Computed values

cubic Mg2AuAg (Fm-3m) / EAM (force field) / cell volume per atom 19 Å³ per atom
rhombohedral KBr3 (R-3m), Te-for-Br substitution (2-fold site), 1 in 24 / GGA-PBEsol / net μ_spin per cell 1 Bohr magnetons / largest on-site spin moment 0.481 Bohr magnetons
hexagonal Ti5Si3O (P63/mcm), neutral O vacancy, 36-atom cell / GGA-PBEsol / density of states within about 0.4 eV of the Fermi energy 0.572 states/eV per atom
tetragonal TiTa4Mo5(110) surface (P4/mmm), 9.0 Å film / BEEF-vdW / density of states within about 0.2 eV of the Fermi energy 0.947 states/eV per atom